Calculated properties

| Formula | Space group | Theory | AFQMC correction to the cohesive energy [eV per atom] |
|---|---|---|---|
| Li2BeF4 | Fd-3m | AFQMC on cohesion (against r2SCAN+rVV10) | -0.06 |
| tetragonal silver gallate | I-42d, no. 122 | AFQMC on cohesion (against r2SCAN) | 0.03 |
| rhombohedral CdGaAsS | R3m, no. 160 | AFQMC on cohesion (against r2SCAN) | 0.07 |
| TlCd2AuS4 | I4/m | AFQMC on cohesion (against r2SCAN) | 0.05 |
| orthorhombic Ca₂MgP₂ | Cmc2₁, no. 36 | AFQMC on cohesion (against r2SCAN) | -0.12 |
| rhombohedral Ba₂AsI | R-3m, no. 166 | AFQMC on cohesion (against r2SCAN) | -0.06 |
| Ag2BiIO6 | C2/m | AFQMC on cohesion (against r2SCAN+rVV10) | -0.18 |
| TlAg2AsS4 | I-42m | AFQMC on cohesion (against r2SCAN) | 0.10 |